Computed values

1. AuPtSc (I4mm): r2SCAN magnetic moment 0.00 μ_B/atom
2. C2La (Pa-3): PBE magnetic moment 0.00 μ_B/atom